When conduction-band electrons in SrSb2F12 (P-1) is calculated with r2SCAN + SOC, the Seebeck coefficient (1e+18 cm⁻³ doping, 900 K) is -603 μV K⁻¹, the Seebeck coefficient (1e+19 cm⁻³ doping, 900 K) is -406 μV K⁻¹, the Seebeck coefficient (1e+20 cm⁻³ doping, 900 K) is -215 μV K⁻¹ and the Seebeck coefficient (1e+21 cm⁻³ doping, 900 K) is -63 μV K⁻¹. When TaMnO4 (P-1) is calculated with r2SCAN+U, the average on-site force constant of Mn is 295 N/m, the average on-site force constant of Ta is 493 N/m and the average on-site force constant of O is 231 N/m. We ran r2SCAN on Al3Ag5 (C2/m) and found that its median phonon energy weighted by contribution to the resistivity at 77 K is 9.7 meV. When Mg2CaSbN (P4/mmm) is calculated with r2SCAN, the constant-volume specific heat (Cv, 298 K) is 0.491 J/(g K). When electrons in Sr2CaV2O8 (R-3m) is calculated with r2SCAN + SOC, the Seebeck coefficient (1e+18 cm⁻³ doping, 600 K) is -766 μV K⁻¹, the Seebeck coefficient (1e+19 cm⁻³ doping, 600 K) is -568 μV K⁻¹, the Seebeck coefficient (1e+20 cm⁻³ doping, 600 K) is -370 μV K⁻¹ and the Seebeck coefficient (1e+21 cm⁻³ doping, 600 K) is -175 μV K⁻¹. When MoSnGaO6 (P42nm) (absolute temperature 600 K) is calculated with r2SCAN+U, the single-grain lattice thermal conductivity κl (a axis, 100 nm grain) is 5.0 W/mK, the κL ∥ b (within one 100 nm grain) is 5.0 W/mK and the lattice contribution to the thermal conductivity along c within one grain of size 100 nm is 5.6 W/mK. We ran r2SCAN + SOC on p-type carriers in InPd5P (P4/mmm) (remark: The undoped crystal's own electrons and holes change the coefficient by 10 μV/K or more up to 10²¹ per cm³ at 300 K, up to 10²¹ at 600 K and up to 10²¹ at 900 K, and the second set's often at heavier doping and lower temperature too. Those values, of which some even have their sign reversed, hang on the overlap, and on giving electrons and holes the same relaxation time. r2SCAN can close a real gap) and found that its Seebeck coefficient (1e+18 cm⁻³ doping, 900 K) is -4 μV K⁻¹, its Seebeck coefficient (1e+19 cm⁻³ doping, 900 K) is -4 μV K⁻¹, its Seebeck coefficient (1e+20 cm⁻³ doping, 900 K) is -4 μV K⁻¹ and its Seebeck coefficient (1e+21 cm⁻³ doping, 900 K) is 1 μV K⁻¹. When V3Te2 (I4/mmm) is calculated with r2SCAN+rVV10, the N(EF) including spin-orbit coupling is 0.45 per eV per atom. We ran r2SCAN on Ta8W (I4/mmm) and found that its percentage lattice strain Δa/a at 1% volume dilatation is 0.34 and its Δc/c0 in percent at a ΔV/V0 of 1% is 0.33. When conduction-band electrons in NbBr4 (C2/m) is calculated with r2SCAN + SOC (remark: The undoped crystal's own electrons and holes change the coefficient by 10 μV/K or more up to 10¹⁸ per cm³ at 900 K, and the second set's often at heavier doping and lower temperature too. Those values hang on the gap, and on giving electrons and holes the same relaxation time. r2SCAN usually makes a gap too narrow. HSE06 gives these bands a gap of 1.75 eV), the Seebeck coefficient (1e+18 cm⁻³ doping, 300 K) is -592 μV K⁻¹, the Seebeck coefficient (1e+19 cm⁻³ doping, 300 K) is -394 μV K⁻¹, the Seebeck coefficient (1e+20 cm⁻³ doping, 300 K) is -206 μV K⁻¹ and the Seebeck coefficient (1e+21 cm⁻³ doping, 300 K) is -68 μV K⁻¹. When FeMg6O8 (Fm-3m) is calculated with r2SCAN+U and HSE06, the largest ωLO among the polar modes is 711 1/cm. When CaAl2C2 (P-3m1) is calculated with HSE06, the high-frequency dielectric constant is 7.49, the n is 2.74, the birefringence Δn is 0.125, the below-gap reflectance is 0.216 and the electronic polarisability is 10.6 Å³ per formula unit. We ran r2SCAN+U on Y2Mn2O7 (Fd-3m) and found that its phonon free energy Fph(50 K) is 71 meV/atom, its phonon free energy Fph(100 K) is 70 meV/atom, its phonon free energy Fph(200 K) is 63 meV/atom, its phonon free energy Fph(298 K) is 49 meV/atom, its phonon free energy Fph(600 K) is -28 meV/atom and its phonon free energy Fph(1000 K) is -186 meV/atom. We ran r2SCAN and r2SCAN+rVV10 on Ba2SiTe2S2 (P21/m) and found that its high-frequency dielectric constant is 5.52, its ionic dielectric constant is 5.08, its n is 2.35, its birefringence Δn is 0.103, its below-gap reflectance is 0.162 and its electronic polarisability is 31.5 Å³ per formula unit. We ran HSE06 + SOC on electrons in InSe2 (C2/m) and found that its Seebeck coefficient (1e+18 cm⁻³ doping, 900 K) is -463 μV K⁻¹, its Seebeck coefficient (1e+19 cm⁻³ doping, 900 K) is -310 μV K⁻¹, its Seebeck coefficient (1e+20 cm⁻³ doping, 900 K) is -184 μV K⁻¹ and its Seebeck coefficient (1e+21 cm⁻³ doping, 900 K) is -100 μV K⁻¹. We ran r2SCAN and r2SCAN+rVV10 on ordered Ba0.25Ca0.75S (P63/mmc) and found that its total (electronic + ionic) dielectric constant is 10.8.